Computed values

When the SiH$_2$Cl$_2$* → SiHCl$_2$* + H* step on Si-terminated CoSi$_2$(111) at an acetylacetonate (acac) precoverage of 3.4 nm⁻² (1.49 nm² cell, acac: acetylacetonate) is calculated with rev-vdW-DF2 (remark: the layer has a lower arrangement that the search missed; the surface itself rearranges; counts from the reactant's rearranged layer; the top may be too high, as its layer is in a higher form than the reactant's), the TS Si···H distance (bond cleavage) is 1.65 Å, the absolute value of the transition-state imaginary frequency, frozen slab is 457 cm-1, the q$_{ads}$(TS), net Bader charge is -0.44 e and the zero-point vibrational energy correction to the forward reaction barrier is -0.13 eV.
When H loss from adsorbed SiH$_2$I$_2$ to give SiHI$_2$* and H* on the Co/Si termination of CoSi(100) after preadsorption of 5.1 I atoms nm⁻² (1.17 nm² cell) is calculated with rev-vdW-DF2 (remark: the layer rearranges into a higher form than its reference, and a lower one may exist; the search may have missed a lower arrangement of the layer), the TS Si···H distance (bond cleavage) is 2.29 Å, the absolute value of the transition-state imaginary frequency, frozen slab is 378 cm-1, the q$_{ads}$(TS), net Bader charge is -0.12 e and the zero-point vibrational energy correction to the forward reaction barrier is -0.10 eV.
We ran rev-vdW-DF2 on cleavage of Si$_3$H$_8$* into SiH$_3$SiH$_2$SiH$_2$* + H* on a tetragonal MoSi$_2$(112) slab terminated by Si and pre-covered by 9.7 CO per nm² (1.24 nm² cell) (remark: the layer has a lower arrangement that the search missed; the surface itself rearranges; counts from the reactant's rearranged layer; the top may be too high, as its layer is in a higher form than the reactant's; may include a further rebuilding of the surface) and found that its TS Si···H distance (bond cleavage) is 1.83 Å, its absolute value of the transition-state imaginary frequency, frozen slab is 728 cm-1, its q$_{ads}$(TS), net Bader charge is 0.01 e and its zero-point vibrational energy correction to the forward reaction barrier is -0.07 eV.